Computed values

According to DFT-PBEsol, a single Co adatom on the Cu(100) surface whose outermost layer is one-quarter In (remark: not checked against measurements; the adatom is metastable, as it's lower once it enters or rearranges the surface; the added element's arrangement is assumed) has a hopping diffusion barrier in the easiest direction of 0.667 eV and a barrier for exchange with a surface atom of 0.210 eV.
According to r²SCAN+rVV10, a lone cobalt atom on ruthenium (0001) carrying 25% of a monolayer of sulfur (remark: not checked against measurements; the added element's arrangement is assumed) has a hopping diffusion barrier in the easiest direction of 0.368 eV.
According to RPBE, a single Cu adatom on the Mo(110) surface whose outermost layer is one-quarter Si (remark: not checked against measurements; the added element's arrangement is assumed) has a hopping diffusion barrier in the easiest direction of 0.316 eV and a barrier for exchange with a surface atom of 0.790 eV.
At the RPBE level, a single Ta atom adsorbed on W(110) (remark: the same calculation in r2SCAN+rVV10 missed its lab check on barriers) shows a hopping diffusion barrier in the easiest direction of 0.718 eV.